compound; symmetry; system; functional; remark; result
wurtzite AlN; P63mc; Si on Al's site next to Y on Al's site, charge +1, C1 symmetry, atom: the defect's Si, with 4 N as neighbours; HSE06 at r²SCAN's lattice; -; Einstein wavenumber ν̃_E in the stiffest direction with the remaining atoms held fixed 593 cm⁻¹
cubic rocksalt (B1) ZnS with 50% calcium substitution on the cation sublattice; -; stress-free, Zn24Ca24S48 SQS supercell, one configuration; DFT-PBEsol; not checked against measurements; a-axis lattice constant 5.409 Å
an extra La atom in amorphous HfSiO4; -; Fermi level at mid-gap; DFT-r2SCAN; "not checked against measurements; a learned potential made the glass"; lowest-energy charge state 3 e
ZrB2; No. 191; O at an interstitial site, minimum-energy position, CN = 2 (O–B), via dissociation of H2O into dissolved O and free H2; DFT-r2SCAN; not checked against measurements; "solution energy without ZPE correction 3.77 eV; dissolution energy including zero-point vibrational energy 3.59 eV"
the reaction MoO2Cl2* → MoO2Cl* + Cl* on Mo(321) precovered with 7.2 Cl per nm²; -; 1.11 nm² cell; optB88-vdW//rev-vdW-DF2; "the same calculation in rev-vdW-DF2 missed its lab check on clean surfaces' barriers; the layer rearranges into a higher form than its reference, and a lower one may exist; the saddle is mainly another motion than the bond's breaking"; "energy barrier for the surface reaction from the adsorbed initial state 0.46 eV; apparent activation barrier, referenced to the gas-phase reactant -2.70 eV"
dissociation of adsorbed Al(C2H5)Cl into Al(C2H5)* and Cl* on Al-terminated ZrAl3(110) (D0₂₃ structure); -; -; rev-vdW-DF2; this method puts whole depositions too far uphill; reaction energy at infinite separation of the adsorbed species -0.06 eV
oxidation of the Si–H bond in the SiGe cluster model SiH(GeH3)2–H by ClO⁻ in water; -; 1 M etchant, +3 explicit H2O, multi-step oxidation; LC-ωPBE-D3(BJ)/SMD//B3LYP-D4; this method missed its lab check; "free energy of the pre-reaction complex with respect to the isolated reactants at 25 °C 32.9 kJ mol⁻¹; Gibbs energy of activation Δ‡G for TS1 measured from the isolated reactants (formation of the Si-O bond, 25 °C) 55.2 kJ mol⁻¹; relative Gibbs energy of the intermediate adduct (25 °C, separated reactants taken as zero) 54.9 kJ mol⁻¹; relative free energy of the second TS (reference: separated reactants), H–O bond forming as the Si–H and O–Cl bonds break, 25 °C 129.0 kJ mol⁻¹; free energy of the product complex with respect to the isolated reactants at 25 °C -365.2 kJ mol⁻¹"
SiHCl3* on Si-terminated IrSi(011) (b < a < c) at a preadsorbed F coverage of 5.1 nm⁻²; -; 1.57 nm² surface supercell; rev-vdW-DF2; -; "longest Cl-Si bond length in the adsorbate 2.04 Å; d(Si–H) in the adsorbate 1.54 Å"